First-principles data

## a-InZnO (In:Zn = 5:1), O atom (bonded to 4 In at 2.13 to 2.23 Å), quenched, defect-free, sample ID 5
DFT-r2SCAN results
remark: such values missed their lab check; a learned potential made the glass
¹⁷O NMR quadrupolar coupling parameter C_Q: 2.08 MHz
EFG asymmetry parameter η: 0.55

## amorphous In-Ga-Zn oxide (In:Ga:Zn = 1:1:4), O atom (bonded to 1 In and 3 Zn; 3.44 Å from the defect) at an O vacancy (charge 0; the missing O was bonded to 4 Zn; nearest metals Zn at 1.6 Å, Zn at 1.9 Å, Zn at 1.9 Å, Zn at 3.0 Å and In at 3.6 Å)
LAK on r2SCAN geometries results
remark: such values missed their lab check; a learned potential made the glass; the sign means little, as η is near 1
¹⁷O NMR quadrupolar coupling parameter C_Q: 2.53 MHz

## melt-quenched amorphous InGaZnO₄ (quench rate 3 K/ps), O atom (bonded to 1 In and 2 Ga; 3.00 Å from the defect) at an O vacancy holding one H (charge -1; as H on metal; the missing O was bonded to 1 In, 1 Ga and 1 Zn; nearest metals Ga at 1.6 Å, In at 1.9 Å, Zn at 1.9 Å, Ga at 3.2 Å and In at 3.5 Å)
DFT-r2SCAN results
remark: such values missed their lab check; a learned potential made the glass; metals trap two of the electrons, and in HSE06 such forms are almost never as stable as charge +1; includes a lasting rearrangement of the glass
¹⁷O NMR quadrupolar coupling parameter C_Q: 5.42 MHz
EFG asymmetry parameter η: 0.79

## a-GaZnO (Ga:Zn = 2:1), O atom (bonded to 3 Ga and 1 Zn at 1.94 to 2.09 Å), quenched, defect-free, sample ID 6
HSE06 on r2SCAN geometries results
remark: such values missed their lab check; a learned potential made the glass; the sign means little, as η is near 1
¹⁷O NMR quadrupolar coupling parameter C_Q: -3.00 MHz

## a-InGaO (In:Ga = 1:2), O atom (bonded to 1 In and 3 Ga; 3.91 Å from the defect) at interstitial H (charge -1; as H on metal; nearest metals In at 1.8 Å, Ga at 1.9 Å, Ga at 2.6 Å, In at 2.7 Å and Ga at 3.2 Å)
HSE06 on r2SCAN geometries results
remark: such values missed their lab check; a learned potential made the glass; usually not the lowest form at this charge
¹⁷O NMR quadrupolar coupling parameter C_Q: 1.42 MHz

## amorphous In-Ga-Zn oxide (In:Ga:Zn = 1:4:1), O atom (bonded to 2 Ga and 1 Zn; 2.72 Å from the defect) at an O vacancy holding two H (charge +2; as one H on metal and a hydroxyl; the missing O was bonded to 3 Ga; nearest metals Ga at 1.5 Å, Zn at 2.9 Å, Ga at 3.0 Å, Ga at 3.0 Å and Ga at 3.0 Å)
LAK on r2SCAN geometries results
remark: such values missed their lab check; a learned potential made the glass; includes a lasting rearrangement of the glass
¹⁷O NMR quadrupolar coupling parameter C_Q: 4.30 MHz

## a-InGaO (In:Ga = 2:1), O atom (bonded to 2 In and 1 Ga; 2.50 Å from the defect) at an O vacancy (charge +2; the missing O was bonded to 4 In; nearest metals In at 2.2 Å, In at 2.3 Å, In at 2.3 Å, In at 2.5 Å and In at 3.6 Å)
HSE06 on r2SCAN geometries results
remark: such values missed their lab check; a learned potential made the glass
¹⁷O NMR quadrupolar coupling parameter C_Q: 4.93 MHz

## amorphous mixed oxide of indium, gallium and zinc in the atomic proportions 2:3:1, O atom (bonded to 2 Ga and 1 Zn; 2.88 Å from the defect) at interstitial H (charge -1; as H on metal; nearest metals In at 1.8 Å, Zn at 1.9 Å, Ga at 2.3 Å, In at 2.6 Å and In at 3.5 Å)
LAK on r2SCAN geometries results
remark: such values missed their lab check; a learned potential made the glass; usually not the lowest form at this charge; includes a lasting rearrangement of the glass
¹⁷O NMR quadrupolar coupling parameter C_Q: 5.26 MHz

## amorphous In-Ga oxide (In:Ga = 1:5), O atom (bonded to 3 Ga; 2.79 Å from the defect) at an O vacancy (charge +2; the missing O was bonded to 3 Ga; nearest metals Ga at 2.1 Å, Ga at 2.5 Å, Ga at 2.8 Å, Ga at 3.1 Å and Ga at 3.2 Å)
HSE06 on r2SCAN geometries results
remark: such values missed their lab check; a learned potential made the glass
¹⁷O NMR quadrupolar coupling parameter C_Q: 5.70 MHz

## a-InZnO (In:Zn = 2:1), O atom (bonded to 3 In and 1 Zn; 2.91 Å from the defect) at an O vacancy holding two H (charge 0; as two H on metals; the missing O was bonded to 4 In; nearest metals In at 1.7 Å, In at 2.4 Å, In at 2.4 Å, In at 2.8 Å and Zn at 3.7 Å)
DFT-r2SCAN results
remark: such values missed their lab check; a learned potential made the glass; includes a lasting rearrangement of the glass
¹⁷O NMR quadrupolar coupling parameter C_Q: 2.97 MHz
EFG asymmetry parameter η: 0.36

## amorphous mixed oxide of indium, gallium and zinc in the atomic proportions 3:1:1, O atom (bonded to 3 In and 1 Zn; 3.09 Å from the defect) at an O vacancy holding one H (charge +1; as H on metal; the missing O was bonded to 3 In and 1 Zn; nearest metals In at 2.1 Å, In at 2.2 Å, Zn at 2.6 Å, In at 2.7 Å and Zn at 2.9 Å)
LAK on r2SCAN geometries results
remark: such values missed their lab check; a learned potential made the glass
¹⁷O NMR quadrupolar coupling parameter C_Q: 1.44 MHz

## a-InZnO (In:Zn = 1:2), O atom (bonded to 1 In and 3 Zn; 3.38 Å from the defect) at an O vacancy holding one H (charge +1; as H on metal; the missing O was bonded to 4 Zn; nearest metals Zn at 1.9 Å, Zn at 1.9 Å, Zn at 2.4 Å, Zn at 3.1 Å and Zn at 3.2 Å)
HSE06 on r2SCAN geometries results
remark: such values missed their lab check; a learned potential made the glass
¹⁷O NMR quadrupolar coupling parameter C_Q: -3.64 MHz

## a-InZnO (In:Zn = 1:3), O atom (bonded to 3 In; to 3 In and 1 Zn without the defect; 1.98 Å from the defect) at interstitial H (charge -1; as a hydroxyl; nearest metals In at 2.4 Å, In at 2.5 Å, Zn at 2.6 Å, Zn at 2.8 Å and In at 3.0 Å)
DFT-r2SCAN results
remark: such values missed their lab check; a learned potential made the glass; it may ionize in a larger cell; metals trap two of the electrons, and in HSE06 such forms are almost never as stable as charge +1; the sign means little, as η is near 1
¹⁷O NMR quadrupolar coupling parameter C_Q: 3.89 MHz
EFG asymmetry parameter η: 0.90

## amorphous mixed oxide of indium, gallium and zinc in the atomic proportions 1:3:2, O atom (of a hydroxyl; neighbours Ga at 1.88 Å (which has 5 O), In at 2.59 Å (6 O); H at 0.968 Å; 0.97 Å from the defect) at interstitial H (charge +1; as a hydroxyl; nearest metals Ga at 2.4 Å, Zn at 2.6 Å, In at 3.0 Å, Ga at 3.1 Å and Zn at 3.3 Å)
DFT-r2SCAN results
remark: such values missed their lab check; a learned potential made the glass; the sign means little, as η is near 1
¹⁷O NMR quadrupolar coupling parameter C_Q: 7.32 MHz
EFG asymmetry parameter η: 0.86

## a-Ga₂O₃, O atom (bonded to 3 Ga; 2.83 Å from the defect) at an O vacancy holding one H (charge -1; as H on metal; the missing O was bonded to 3 Ga; nearest metals Ga at 1.4 Å, Ga at 1.7 Å, Ga at 2.1 Å, Ga at 3.1 Å and Ga at 3.5 Å)
LAK on r2SCAN geometries results
remark: such values missed their lab check; a learned potential made the glass; metals trap two of the electrons
¹⁷O NMR quadrupolar coupling parameter C_Q: 4.77 MHz

## amorphous In-Ga-Zn oxide (In:Ga:Zn = 2:1:2), O atom (bonded to 4 In at 2.16 to 2.21 Å), defect-free, quenched sample 6
DFT-r2SCAN results
remark: such values missed their lab check; a learned potential made the glass
¹⁷O NMR quadrupolar coupling parameter C_Q: 2.08 MHz
EFG asymmetry parameter η: 0.40